r²SCAN predicts that Sr$_3$Ga$_2$Ge$_2$ in Immm has an atomic volume of 27.4 Å^3/atom. r²SCAN gives Na$_4$CeDy$_3$S$_8$ in R$\bar{3}$m a VB1–VB2 splitting in the spin channel of the VBM of 2.05 eV and an energy spacing ΔE between the α- and β-spin valence-band tops of 2.03 eV. r²SCAN predicts that YAgIn$_5$ in P4/mmm has an atomic volume of 24.6 Å^3/atom. r²SCAN predicts that K$_3$PdF$_6$ in P2$_1$/c has a depth of the opposite-spin VBM below the overall VBM of 1.21 eV and an absolute difference between majority- and minority-spin CBM energies of 0.54 eV. r2SCAN+rVV10 shifted to the HSE06 gap predicts that thallium tetrachlorogallate in Pnma has a static refractive index n(0) of 1.82, an ion-clamped dielectric constant of 3.30, a refractive index n (λ = 589 nm) of 1.85, a zero-frequency electronic birefringence Δn(0) of 0.044, a birefringence (λ = 589 nm) of 0.048 and an Abbe value of 33. r²SCAN gives U$_2$CuSb$_4$ in P$\bar{4}$m2 an absolute local spin moment on U including SOC of 2.29 μ_B. r²SCAN gives Ca$_2$Rh$_5$Ga$_2$Sn in P4/mbm an Im ε$_{inter}$ at ħω = 0.5 eV of 52, an Im ε$_{inter}$ at ħω = 0.75 eV of 31, an Im ε$_{inter}$ at ħω = 1 eV of 19, an Im ε$_{inter}$ at ħω = 1.25 eV of 24, an Im ε$_{inter}$ at ħω = 1.5 eV of 21 and an Im ε$_{inter}$ at ħω = 2 eV of 20. r2SCAN+rVV10 predicts that Na$_3$Ba$_2$NpSe$_6$ in C2/m has an E$_f$ of -1.67 eV atom⁻¹.